Simulation summary

cubic N2 Si1 (Pa-3, #205), selenium substitutional on nitrogen (Se(N)), site fraction 1/16 | rev-vdW-DF2+SOC | total magnetic moment per cell 0.999 Bohr magnetons | maximum atom-resolved spin moment 0.291 Bohr magnetons | maximum absolute site-resolved orbital moment m_orb 0.000 Bohr magnetons
rhombohedral La1 Se1 Sr1 Te1 (11-20) (R3m, #160), film thickness 4.4 Å | r2SCAN | average nearest-neighbour interatomic distance 2.951 Å | film thickness (nucleus to nucleus) 2.904 Å | shortest interatomic distance 2.865 Å
LaNiSiN (P4/nmm) | BEEF-vdW (remark: doubtful: it includes the strain energy of another functional's geometry) | ΔHf -1.07 eV/atom
orthorhombic Ag4 Al1 Zn2 (Cmmm, #65), neutral missing silver atom (v(Ag)) (10-fold site), calculated in a cell of 28 atoms | PBEsol (remark: doubtful) | DOS within ~0.4 eV of EF 0.300 states/eV per atom